* shorted parallel-plate capacitor made of (0001)-oriented WZ GaN and (111)-oriented, titanium-terminated TiN electrodes, 8 cation planes thick, rock-salt TiN strained to fit the film, abrupt single-domain model: r2SCAN+rVV10 (remark: not checked against measurements; the electrode is strained by up to 6.6%; carriers spilled into the film in r2SCAN+rVV10, so barriers and fields reflect a pinned band edge, not the interface) Pz(mid-film structure) − Pz(layered hexagonal) at zero field 135.6 μC/cm², electric flux density at the center of the film 137.9 μC/cm²
* amorphous WO3 with 4.1 OH per nm² (a model of tungsten's native oxide), reaction [C4H9S]* + MoO2Cl2 → Cl* + [C4H9S]MoO2Cl at a full inhibitor layer of butanethiol (bound by BuSH + OH* → C4H9S* + H2O; 4.1 per nm²), 1.46 nm² cell: r2SCAN+rVV10 (remark: not checked against measurements; one patch of a glass that a learned potential made; the separated products may be too high) E(separated products) − E(separated reactants) 0.38 eV